Computed values

Within r²SCAN+U, FeTiF₆ in P-1 is found to have a formation enthalpy of -3.2 eV atom⁻¹.
Within r²SCAN+rVV10, K2Ce2InS6 in C2/m is found to have a formation enthalpy of -1.7 eV atom⁻¹.